First-principles data

hydroxylated α-Al2O3(0001), with 15.3 bridging OH per nm², surface O atom (bonded to 2 Al, and to Si of the adsorbate; accepting an H bond from O; 0.2 Å above the adsorbate-free surface's top heavy atom) beside the adsorbed product of the step O-H* + SiMe3Cl → O-SiMe3* + HCl, coverage 0.73 per nm²; r2SCAN ΔSCF on r2SCAN+rVV10 geometries (remark: its lab check passed, but had no case like this; the product may have lower forms); O 1s core-level binding energy (CLBE, from the surface's pre-adsorption vacuum level, aligned to one measured peak): 534.92 eV; ΔBE(O 1s) vs. the substrate peak: 0.68 eV; O 1s initial-state shift vs. the substrate line: 0.47 eV; final-state contribution to the O 1s core-level shift relative to the substrate peak: 0.21 eV
Sn(NMe2)4 adsorbed on dried amorphous SiO2, with strained, exposed Si and 1.4 free OH per nm², adsorbed as the whole molecule, 0.69 per square nanometre; rev-vdW-DF2//r2SCAN+rVV10 (remark: the same calculation in r2SCAN+rVV10 missed its lab check; one small patch, and a learned potential made the glass; the surface is metastable, as it has a lower form); E_ads (negative for stable adsorption): -3.07 eV
polar orthorhombic HfO₂ doped with 6.25% Si (cation-site basis), dopant-ordered by filling adjacent cation planes perpendicular to the Pca2_1 c axis in turn, zero external stress, Hf₃₀Si₂O₆₄ periodic cell, one domain, index 1 for the long axis and 3 for the polar axis, pointing along P relative to fluorite; r2SCAN+rVV10 (remark: not checked against measurements); substrate-clamped piezoelectric response d33,f along c: -3.46 pm/V
reaction Si2H6* → 2 SiH3* on Si-terminated CoSi2(111) precovered with 3.6 CO per nm², supercell area of 1.12 nm²; optB88-vdW//rev-vdW-DF2 (remark: not checked against measurements); ΔEr (each adsorbed species calculated separately): -0.66 eV
a-InGaZnO (In:Ga:Zn = 1:1:4), O atom (bonded to 2 In and 2 Zn; 2.90 Å from the defect) at interstitial H (charge -1; as H on metal; nearest metals Zn at 1.6 Å, Zn at 1.7 Å, Zn at 2.9 Å, Ga at 3.2 Å and In at 3.5 Å); r2SCAN meta-GGA (remark: not checked against measurements; a learned potential made the glass; usually not the lowest form at this charge; includes a lasting rearrangement of the glass; without the cell's charged background, about 0.2 eV higher per unit of positive charge; with the core hole its sign may differ); initial-state O 1s core-level shift (CLS) from the mean O binding energy in the defect-free film: -0.33 eV; ΔEB(O 1s, initial state) with respect to the same site in the defect-free cell: -0.25 eV
β-Si₃N₄(0001) covered with NH₂ (6.0 nm⁻²) and NH (6.0 nm⁻²), band of the antisymmetric Mo-F stretch of F bonded to Mo (mixed with the motion of the slab's own bonds; the higher in wavenumber of 2 such; 2 modes per cell) at the reacting site after the step N-MoF5* + NH3 → N-MoF4(NH2)* + HF (earlier: MoF6 binds at N-H and loses F as HF; one surface proton had also moved), 1.5 nm² surface cell; r2SCAN+rVV10 (remark: the product may have lower forms); mean bond distance of the stretching bonds: 1.931 Å; bond-projected interatomic force constant in Cartesian coordinates: 14.3 eV/Å²
molybdenum disilicide (I4/mmm, No. 139), point defect Siᵢ; r2SCAN + defect scattering theory (remark: not checked against measurements; only the initial slope, as a whole at.% may add far less; may not be converged with the cell's size; another form has nearly the same energy); direction-averaged residual resistivity per atomic percent in the dilute limit: 224 μΩ cm per at.%; a-axis residual resistivity per atomic percent in the dilute limit: 226 μΩ cm per at.%; specific residual resistivity along the c axis (dilute limit): 219 μΩ cm per at.%
second transition state in the aqueous cleavage of the Si-O bond of Si(OH)3-OH by HF, no further explicit waters, etchant at 1 mol/L, associative path; at this point: Si-O breaks; B3LYP-D4/C-PCM; interatomic distance r(Si-O) for the bond to the departing group: 2.187 Å; magnitude of the imaginary vibrational frequency: 76 cm-1
antiparallel bilayer of SnS2 with its upper layer shifted 5/12 of the cell's long diagonal from AbC CbA stacking, under a vertical pressure of 8 GPa, sites lettered from the bottom, anions in capitals, AbC AcB is at 1/3; r2SCAN+rVV10 (remark: not checked against measurements); ΔE (ΔH) relative to AbC AcB stacking: 45.51 meV per unit cell; interlayer gap Δz between the interfacial atomic planes: 2.471 Å; out-of-plane potential difference (top minus bottom, in vacuum): 57.5 mV
m-hafnium oxide, point defect Ruᵢ; HSE06 hybrid DFT (remark: a lower state may be missing; less sure for a partly filled d or f shell; the host's gap may be too narrow; this method missed its lab check); (+4/+3) charge transition level above the VBM: 0.97 eV; (+4/+3) charge transition level below the CBM: 4.71 eV; (+3/+2) charge transition level above the VBM: 1.82 eV; (+3/+2) charge transition level below the CBM: 3.86 eV; (+2/+1) charge transition level above the VBM: 2.67 eV; (+2/+1) charge transition level below the CBM: 3.01 eV
α-Ga2O3 (R-3c), Zn on Ga's site, charge -1, no free-carrier scattering, 1e20 defects/cm³, averaged over directions; HSE06 (partly with r2SCAN force constants) + T-matrix and Boltzmann transport (remark: the same calculation in r2SCAN missed its lab check on dopants that give free carriers); lattice thermal conductivity at 300 K with defect scattering from the mass difference only: 14.7 W/m-K
wurtzite gallium nitride (P6₃mc, No. 186), Ge_{Ga}–Nᵢ complex, charge 0, Cs symmetry, local vibrational mode: the 3rd highest of 5; PBEsol at r2SCAN's lattice; harmonic vibrational frequency: 831 cm-1
Br⁻ formation from gaseous SrBr₂ by electron-induced ion-pair dissociation, leaving SrBr⁺; B2GP-PLYP-D3(BJ)//ωB97X-D3(BJ) (remark: not checked against measurements); thermochemical reaction threshold ΔE(0 K): 6.61 eV
gas-phase reaction MoCpEt(CO)3 + NH3 → MoCp(NH2)(CO)3 + C2H6; PBE0-D3(BJ); absolute wavenumber of the transition state's imaginary normal mode: 1478 cm-1; N···H separation in the TS structure for the bond undergoing scission: 1.354 Å; Mo···C separation in the TS structure for the bond undergoing scission: 2.362 Å; r‡(C···H), forming: 1.374 Å; r‡(Mo···N), forming: 2.174 Å
AlFI(a) → AlI(a) + F(a) on RhAl(110)-Al/Rh; optB88-vdW//rev-vdW-DF2 (remark: this method puts whole depositions too far uphill; a pose with a barely broken bond is lower); ΔEr (each adsorbed species calculated separately): 0.71 eV
nitrogen outdiffusion at the molybdenum (110) surface, most weakly bound atom of a 10.7 atoms/nm² N adlayer (6 per cell), the rest remaining adsorbed, from its most stable site at a depth of 2.15–4.3 Å to its most stable subsurface site within 2.15 Å of the surface; r2SCAN+rVV10 on rescaled rev-vdW-DF2 geometries (remark: not checked against measurements; a whole plane shifted sideways, so it may depend on the slab's size); overall activation energy (no ZPE): 1.08 eV